First-principles data

formula	case	theory	remark	mean energy change per solute atom on segregation from its lowest-energy site in bulk RuAl (negative if trapped) [eV]
carbon as an impurity at the asymmetrical 52.2° (3 -4 0)//(2 -11 10) boundary (Σ = 75) in RuAl with the CsCl structure	lowest arrangement found, 4.5 solute atoms per nm²	r2SCAN meta-GGA	not checked against measurements; the solute changed the boundary's structure; a lower structure may exist	-1.23